First-principles data

When tetragonal (P42/nmc) ZrO$_2$ doped with 6.25 at.% Si (cation basis) (clamped to the polar phase's (111) plane at -2% biaxial strain, in its own lowest orientation, one quasi-random Zr30Si2O64 cell) is calculated with r²SCAN+rVV10, the effective coordination number of Si is 4.0, the mean bond length of Si is 1.671 Å, the effective coordination number of Zr is 6.4, the mean bond length of Zr is 2.136 Å, the effective coordination number of O is 3.0 and the mean bond length of O is 2.076 Å.